crystal & system & theory & remark & result \\
\hline
model 2 of the SiO2/Si3N4 interface & O atom (bonded to 2 Si at 1.69 to 1.70 Å with an angle of 115°; 2.3 Å from the defect's centre; 2.1 Å into the amorphous Si3N4 from the interface) at a Si dangling bond (backed by three N) (charge 0; spin moment 1 μB; 2.3 Å into the amorphous Si3N4 from the interface) in a stack & PBEsol ΔSCF on HSE06 geometries & atoms' shifts narrowly missed their lab check; one small model of the interface; the mean of any spin-split line; includes this model's interface dipole & ΔBE(O 1s) vs. the interior mean of defect-free amorphous SiO2 -0.73 eV \\
isolated neutral Xe–Bi diatomic system & pair energy minus the sum of the isolated-atom energies, lowest state found & scalar-relativistic Hartree-Fock & not checked against measurements & interaction energy ΔE_int at 0.9 Å 641.0 eV; interaction energy ΔE_int at 1 Å 413.6 eV; interaction energy ΔE_int at 1.1 Å 271.9 eV \\
F interstitial in 1:1:4 (In:Ga:Zn) amorphous In-Ga-Zn oxide & site occupied as fluoride at defect charge -1, F bound 2.05 Å from Ga and 2.22 Å from In, electron chemical potential at the CBM, ½F2 reference state & HISS & a learned potential made the glass; not checked against measurements; one site in one model; includes a lasting rearrangement of the glass & formation energy in charge state -1 -3.89 eV \\
gaseous SbH2(OiPr) & name: dihydrido(isopropoxo)antimony & ωB97X-D3(BJ) & - & energy of zero-point vibrations 3.066 eV \\